First-principles data

r2SCAN+rVV10 run on K2Mo3As3 (P-6m2) finished: R at λ = 450 nm = 43 %, R at λ = 550 nm = 45 %, R at λ = 633 nm = 39 %, R at λ = 650 nm = 38 %
DFT-r2SCAN run on Mg4 Sr1 Zn1 (Pmma) finished: R at λ = 450 nm = 77 %, R at λ = 550 nm = 76 %, R at λ = 633 nm = 75 %, R at λ = 650 nm = 74 %
DFT-r2SCAN run on Ni1 Si2 Zr3 (Pnma) finished: R at λ = 450 nm = 46 %, R at λ = 550 nm = 48 %, R at λ = 633 nm = 52 %, R at λ = 650 nm = 53 %
DFT-r2SCAN run on Cu2 Ge1 Nb2 Si1 (P4mm) finished: R at λ = 450 nm = 52 %, R at λ = 550 nm = 49 %, R at λ = 633 nm = 53 %, R at λ = 650 nm = 53 %
DFT-r2SCAN run on Mo2 Ta5 Ti5 (C2/m) finished: R at λ = 450 nm = 49 %, R at λ = 550 nm = 47 %, R at λ = 633 nm = 55 %, R at λ = 650 nm = 57 %
DFT-r2SCAN run on LaPd2Si (Cmcm) finished: R at λ = 450 nm = 40 %, R at λ = 550 nm = 43 %, R at λ = 633 nm = 53 %, R at λ = 650 nm = 53 %
DFT-r2SCAN run on Ca1 Ge1 Ni1 Si1 (Cmcm) finished: R at λ = 450 nm = 41 %, R at λ = 550 nm = 40 %, R at λ = 633 nm = 42 %, R at λ = 650 nm = 43 %
DFT-r2SCAN run on Cu2 Mg2 Sc3 (Cmmm) finished: R at λ = 450 nm = 53 %, R at λ = 550 nm = 57 %, R at λ = 633 nm = 58 %, R at λ = 650 nm = 59 %